DFT results

Calculations on trigonal LiGaTi2O6 (P-31m) with DD-r2SCANH with spin-orbit coupling yield a smallest vertical gap relative to the band gap Eg, both from DD-r2SCANH of 0.54 eV.
With r2SCAN, we obtain for monoclinic SiTeS (P21/c) a theoretical density of 3.32 g/cc, an E_hull (compound itself excluded from the hull) of 25 meV atom⁻¹ and an atomisation energy per atom of 3.69 eV atom⁻¹.
Calculations on monoclinic LiAlSiTe4 (Pm) with r2SCAN+rVV10 yield a magnetic moment of 0.0 μB/atom.
With r2SCAN+rVV10, we obtain for trigonal SrIn2AsP (P-3m1) a shear modulus of 36 GPa and an elastic modulus (E) of 88 GPa.
With r2SCANh, we obtain for tetragonal BeZnP4 (P41) a magnetic moment of 0.0 μB/atom.
With r2SCAN, we obtain for the hexagonal GaTi3N2(10-12) surface (P63/mmc) a surface energy per unit area of 2.0 J/m2.
With HSE06, we obtain for monoclinic CsHgInSe3 (C2/c) a computed smallest direct gap of 1.87 eV.
Calculations on orthorhombic GaSe (Pnnm) with HSE06 yield a computed bandgap energy of 1.7 eV. As measured, GaSe (2H) has a band gap of 2.1 eV (indirect).